Calculated properties

OFR2 run on VFe2Ge [I4/mmm] (remark: doubtful: it includes the strain energy of another functional's geometry) finished: E_form = -0.25 eV per atom
LDA run on FeNb3Zr [R3m] (remark: doubtful: it includes the strain energy of another functional's geometry) finished: E_form = 0.05 eV per atom